Simulation summary

PBEsol gives TaNbO5 (Pm, #6) (+2% uniaxial strain along [001], other dimensions held) an orientationally averaged effective hole mass (harmonic average) of 1.949 m_0. PBEsol gives MgHg2ZnSe4 (Pmm2) (on the lattice of MgHg2ZnS4) an average distance from each atom to its closest neighbor of 2.443 Å and a mean distance between the selenium site and the 4 closest atoms of 2.468 Å. PW91 predicts that Nb6WC2N5 (P3m1) (remark: doubtful: it includes the strain energy of another functional's geometry) has a ΔH_f of -0.98 eV atom⁻¹. AM05 predicts that cuprite (Cu2O) (+1.2% biaxial strain in the (001) plane) has a minimum optical phonon frequency ω_min at the Γ point (imaginary modes negative) of 55.47 cm-1. PBEsol predicts that VMoN2 (P-3m1, #164) (-3% biaxial strain in the (0001) plane) (remark: without LO-TO splitting) has a highest-frequency Γ mode without LO–TO splitting of 685 cm-1. SevenNet-l3i5+D3(BJ) (machine-learned potential) predicts that GaIn2Sb3 (Cc, #9) has a Voigt–Reuss–Hill shear modulus of 13.73 GPa, an isotropic Young's modulus in the Voigt–Reuss–Hill (VRH) scheme of 37.12 GPa, a Poisson's ratio (Hill) of 0.351, an estimated Vickers hardness (empirical correlation) of 2.074 GPa, a longitudinal sound velocity v_l (polycrystalline) of 3.262 km s⁻¹ and a shear sound speed (polycrystalline) of 1.561 km s⁻¹. PBEsol predicts that CaMnO3 (Pm-3m) (at 2.5 GPa) has a largest atomic spin magnetic moment of 2.157 μ_B. Measurements on CaMnO3 (orthorhombic perovskite, Pnma) at ambient pressure find an ordered moment of 2.75 μB (for Mn). PBE predicts that ordered Ga0.125Al0.875N (P3m1, #156) (-2.25% biaxial strain in the (0001) plane) has an a-axis lattice constant of 3.069 Å, a c-axis length of 20.43 Å, a density of 3.695 g/cm^3, an average distance from each atom to its closest neighbor of 1.883 Å, a shortest center-to-vertex distance in the Al coordination polyhedron of 1.877 Å and a first-shell Al bond distance (max.) of 1.906 Å.